Computed values

| compound | space group | functional | remark | enthalpy of formation [eV/atom] |
|---|---|---|---|---|
| hexagonal CsSrCO3F | P-6m2, no. 187 | SCAN+rVV10 | - | -2.68 |
| tetragonal Zr4GaSi | I422, no. 97 | HSE06 | doubtful: it includes the strain energy of another functional's geometry | -0.70 |
| monoclinic Ca2La2Al3GaSi4 | Cm, no. 8 | r2SCAN | - | -0.58 |
| rhombohedral Al4BP5 | R3m, no. 160 | LDA | - | -0.43 |
| tetragonal SrTiPt2Ga | I-4m2, no. 119 | PET-MAD-S 1.6 (machine-learned potential) | - | -0.94 |
| ReFeCo | P3m1 | PBEsol | - | 0.17 |
| orthorhombic MoNb2Al9 | Fmmm, no. 69 | r2SCAN+SOC | - | -0.42 |
| Ba2PtCuSb2 | P-6m2 | PET-OMAD-S (machine-learned potential) | - | -0.79 |